Calculated properties

crystal & system & functional & remark & result \\
\hline
antipolar orthorhombic Pbca ZrO2 with a bismuth cation fraction of 12.5% and a compensating oxygen-vacancy concentration of 3.12% of O sites & fully relaxed Zr28Bi4O62 supercell, one special quasi-random structure & r2SCAN+rVV10 & - & ECN of Bi 5.9; mean bond distance of Bi to its bonded neighbours 2.307 Å; ECN of Zr 6.6; mean bond distance of Zr to its bonded neighbours 2.145 Å; ECN of O 3.3; mean bond distance of O to its bonded neighbours 2.155 Å \\
rutile TiO2 with 1 Bi for Ti and 1 interstitial H in 8 formula units & lowest arrangement found, stress-free, space group P1 & r2SCAN+rVV10 & not checked against measurements & ECoN(Bi) 6; greatest distance of any Bi atom from its ideal site 0.06 Å; greatest distance of any O atom from its ideal site 0.38 Å; average H–ligand bond length 0.978 Å; shortest bond distance involving hydrogen 0.978 Å; ECoN(H) 1 \\
antipolar orthorhombic Pbca HfO2 with a bismuth cation fraction of 12.5% and a compensating oxygen-vacancy concentration of 3.12% of O sites & fully relaxed Hf28Bi4O62 supercell, one special quasi-random structure & r2SCAN+rVV10 & - & ECN of Bi 5.6; mean bond distance of Bi to its bonded neighbours 2.283 Å; ECN of Hf 6.6; mean bond distance of Hf to its bonded neighbours 2.128 Å; ECN of O 3.3; mean bond distance of O to its bonded neighbours 2.137 Å \\